First-principles data

Formula  Symmetry  Case  Method  Result
monoclinic HfO$_{2}$  -  N$_\text{O}$-N$_\text{O}$  r²SCAN  lowest total energy found for defects 3.64 Å apart minus that of the nearest pair in the -2 charge state -0.02 eV; lowest total energy found for defects 3.84 Å apart minus that of the nearest pair in the -2 charge state -0.04 eV
wurtzite GaN  -  C$_\text{Ga}$-Si$_\text{Ga}$  r²SCAN  lowest total energy found for defects 4.5 Å apart minus that of the nearest pair in the +2 charge state 0.27 eV
monoclinic ZrO$_{2}$  -  C$_\text{O}$-Hf$_\text{Zr}$  r²SCAN  lowest total energy found for defects 4.63 Å apart minus that of the nearest pair in the -2 charge state -0.05 eV; lowest total energy found for defects 4.94 Å apart minus that of the nearest pair in the -2 charge state -0.04 eV
wurtzite ZnO  P6$_{3}$mc  Sn$_\text{Zn}$-V$_\text{Zn}$  r²SCAN  lowest total energy found for defects 4.56 Å apart minus that of the nearest pair in the 0 charge state 0.77 eV
4H-SiC  P63mc  F on C's site next to Si on C's site  r²SCAN  lowest total energy found for defects 4.35 Å apart minus that of the nearest pair in the +3 charge state 0.35 eV; lowest total energy found for defects 4.36 Å apart minus that of the nearest pair in the +3 charge state 0.26 eV
c-Si  -  Al$_\text{Si}$-Te$_\text{Si}$  r²SCAN  lowest total energy found for defects 3.85 Å apart minus that of the nearest pair in the +1 charge state 0.67 eV; lowest total energy found for defects 4.52 Å apart minus that of the nearest pair in the +1 charge state 0.74 eV; lowest total energy found for defects 5.45 Å apart minus that of the nearest pair in the +1 charge state 0.83 eV